Calculated properties

compound & system & theory & remark & result \\
\hline
gas-phase dissociative electron attachment e⁻ + HfCl4(NMe3) → HfCl3(NMe3)⁻ + Cl & - & ωB97M-V//ωB97X-D3(BJ) & not checked against measurements & thermochemical threshold at 0 K 4.53 eV \\
a-In–Ga–Zn–O with cation ratio In:Ga:Zn = 5:1:6 & Zn atom (bonded to 3 O; to 4 O without the defect; 2.31 Å from the defect) at an O vacancy holding one H (charge -1; as H on metal; the missing O was bonded to 1 In, 1 Ga and 2 Zn; nearest metals Zn at 2.0 Å, In at 2.1 Å, Zn at 2.3 Å, Ga at 2.4 Å and Zn at 2.9 Å) & LAK on r2SCAN geometries & such values missed their lab check; a learned potential made the glass; it may ionize in a larger cell; metals trap two of the electrons, and in HSE06 such forms are almost never as stable as charge +1 & ⁶⁷Zn quadrupolar coupling constant C_Q 54.8 MHz \\
freestanding (110)-oriented Hf$_{0.5}$Zr$_{0.5}$O$_2$ thin film 8 cation layers thick, cut from the ferroelectric orthorhombic Pca2_1 phase & polar axis c, Hf and Zr in alternate planes, with 3 × (O replaced by 2 F) on each face per 37 Å² cell & LDA on r2SCAN+rVV10 geometries & not checked against measurements; it may have no barrier to the lower form; only metastable & surface energy per unit area (mean of both faces, relative to the crystal and free HF and H2O at 0 K) -1.02 J/m²; energy with respect to the bulk monoclinic (P21/c) phase and isolated HF and H$_2$O molecules at 0 K -250.3 meV per cation; reaction energy relative to the bare film per O replaced by 2 F, consuming HF and releasing H$_2$O (negative if favorable) -2.151 eV; size of the vacuum-level shift from one face to the other 0.00 eV \\
the reaction Al(C2H5)* + H* → Al* + C2H6* on Al-terminated θ-CuAl2(001) & - & rev-vdW-DF2 & - & TS Al···C distance (bond cleavage) 2.26 Å; forming C-H bond distance at the TS 1.50 Å; magnitude of the TS imaginary frequency with the slab atoms held fixed 1245 cm⁻¹; q$_{ads}$(TS), net Bader charge -0.27 e; E$_{ZPE}$(TS) − E$_{ZPE}$(IS) -0.01 eV \\